Simulation summary

Cu_i at the In-terminated core of the 90° Shockley partial in InP [F-43m] (Burgers vector 1/6⟨112⟩, line along ⟨110⟩, glide plane (111), core structure: glide set, with the double-period reconstruction, one defect per 16.7 Å of line) was studied in HSE06 on r2SCAN geometries (remark: the same calculation in r2SCAN missed its lab check in Si; includes the potential of a charged line, which depends on the cell), where its binding energy to the dislocation in charge state +1 (positive = attractive) equals 0.80 eV.